First-principles data

Within LAK on r2SCAN geometries, a Ga atom (bonded to 5 O; to 6 O without the defect; 2.08 Å from the defect) at an O vacancy (charge +2; the missing O was bonded to 1 In, 1 Ga and 1 Zn; nearest metals Ga at 2.1 Å, Zn at 2.1 Å, In at 2.5 Å, Ga at 3.0 Å and Zn at 3.4 Å) in InGaZnO4 (amorphous) (remark: such values missed their lab check; a learned potential made the glass) is found to have a C_Q(⁷¹Ga) of 12.3 MHz.